First-principles data

Compound & observed & Functional & Remark & Result \\
\hline
WP2(111) deposited on Cu(111), coincidence cell 2 & - & r2SCAN+rVV10 & - & work of separation 2.61 J/m²; shortest distance across 2.18 Å; contact potential -0.378 eV \\
Pd(111) on Al2O3(11−20) (corundum structure) & Pd on Al2O3: work of adhesion = 0.735 J/m² (liquid metal, at metal's melting point) & r2SCAN+rVV10 & this method failed a lab check: a work of adhesion's change between two substrates & work of separation 1.23 J/m²; work of adhesion (at most twice the metal's surface energy) 1.23 J/m²; contact angle 111 degrees \\
YB12(111) deposited on SrPd5(0001) & - & r2SCAN+rVV10 & - & work of separation 4.70 J/m²; shortest distance across 2.33 Å; contact potential 1.97 eV \\
KMgF3(110) deposited on GaAs(110), coincidence cell 2 & - & r2SCAN+rVV10 & - & work of separation 0.774 J/m²; shortest distance across 2.06 Å; interface dipole -1.46 eV \\
Ag3Sn(100) deposited on CsO(011) & - & r2SCAN+rVV10 & this method failed a lab check: work of separation & work of separation 0.420 J/m² \\
SrGa4O7(100) deposited on Te(10-10) & - & r2SCAN+rVV10 & - & work of separation 0.611 J/m²; shortest distance across 2.64 Å; interface dipole 0.722 eV \\
MgB4(101) deposited on BP(110) & - & r2SCAN+rVV10 & - & work of separation 2.05 J/m²; shortest distance across 1.74 Å; interface dipole -1.78 eV \\
AuSn(10-11) deposited on BaSe(100) & - & r2SCAN+rVV10 & this method failed a lab check: work of separation & work of separation 0.886 J/m² \\
P4/nmm NaMgAs(001) on P3121 Te(10-10) & - & r2SCAN+rVV10 & - & work of separation 0.512 J/m²; shortest distance across 2.73 Å; interface dipole -1.68 eV \\
WC(11-20) deposited on Ni(111) & - & r2SCAN+rVV10 & - & work of separation 4.63 J/m²; shortest distance across 1.89 Å; contact potential -0.256 eV \\
Sb(0001) deposited on bcc W(111), coincidence cell 4 & - & r2SCAN+rVV10 & - & work of separation 3.05 J/m²; shortest distance across 2.67 Å; contact potential 0.321 eV \\
LaRh(010) deposited on BeO2H2(001) & - & r2SCAN+rVV10 & this method failed a lab check: work of separation & work of separation 0.565 J/m² \\
BeTe(110) deposited on LaOBr(001) & - & r2SCAN+rVV10 & - & work of separation 0.152 J/m²; shortest distance across 3.62 Å; interface dipole -0.0218 eV \\
Zr(0001) deposited on NbBO4(100) & - & r2SCAN+rVV10 & this method failed a lab check: work of separation & work of separation 3.61 J/m² \\
Fm-3m Al(111) on R-3m CsICl2(0001), fit 4 & - & r2SCAN+rVV10 & this method failed a lab check: work of separation & work of separation 0.805 J/m² \\
WS2(0001) deposited on BeO(10-10), coincidence cell 3 & - & r2SCAN+rVV10 & - & work of separation 0.381 J/m²; shortest distance across 3.13 Å; interface dipole 0.107 eV \\